Calculated properties

At the r2SCAN+D3(BJ) level, C4HN5 (P2_1/c) shows a shortest distance from C to its first shell of neighbours of 1.154 Å and a longest distance from C to its first shell of neighbours of 1.413 Å.

At the GGA-PBEsol level, Fe4B3 (C2/c) ([001]–[010] shear strain: +3%) shows a density of states within about 0.4 eV of the Fermi level of 0.687 states/eV per atom, a spin polarisation near the Fermi level of -31.00 %, a largest spin moment on one atom of 1.719 μB, an energy relative to the unstrained cell of 2.977 meV/atom and a shear stress of 3.831 GPa.

At the PET-OMat-S (machine-learned potential) level, Zn4Cd3SSe6 (Cm) shows a lowest optical phonon at the zone centre (negative if imaginary) of 38.98 cm⁻¹.

According to r²SCAN, NaHg2GaS4 (I-42m) (+2.25% biaxial strain in the (001) plane) has a volume of 24.5 Å³/atom.

At the SCAN level, Bi2Se3 (R-3m) (remark: doubtful: the average over energy may be far from the value at the Fermi level itself, and can even change the other way) shows a density of states within about 0.2 eV of the Fermi level of 0.208 states/eV per atom.

According to vdW-DF-C09, Cd4PbTe5 (R3m) has a calculated band gap of 0.88 eV.

According to r2SCAN+D3(BJ), Xe (P6_3/mmc) has an energy relative to the fcc structure of -0.01 meV/atom.

At the PET-OMat-S (machine-learned potential) level, Ni2CoMo2Si4 (P3m1) shows a volume of 14.1 Å³/atom.

At the HSE level, GaWI6 (F-43m) shows a volume of 42.9 Å³/atom.

At the CAM-B3LYP level, Sb6SeTe8 (P3m1) shows a calculated band gap of 2.21 eV.

According to MS-B86bl, Ni2IrPdGe2 (P-6m2) has a volume of 13.2 Å³/atom.

According to GGA-PBEsol, Ga3Al5N8 (C222) (uniaxial [100] strain of -1.5%) has a volume of 8.6 Å³/atom.

According to PBEsol+DMFT, TcPt3O6 (Cmmm) (-3% biaxial strain in the (010) plane) has a largest lasting moment of a d shell in the paramagnet of 0.081 μB, a largest instantaneous moment of a d shell of 1.165 μB and a mass enhancement of the quasiparticles of 1.031.

At the revTPSS level, Ga2B3NP4 (R3m) (remark: doubtful: it includes the strain energy of another functional's geometry) shows a formation energy of 0.10 eV/atom.

According to GGA-PBEsol, phenacite-type Ge3N4 (biaxially strained by +1% in the (11-20) plane) has an energy relative to the unstrained cell of 2.485 meV/atom and a mean in-plane stress, positive in tension of 3.336 GPa.

At the r2SCAN-L level, HfNi6As (P4/mmm) (remark: doubtful: it includes the strain energy of another functional's geometry) shows a formation energy of -0.29 eV/atom.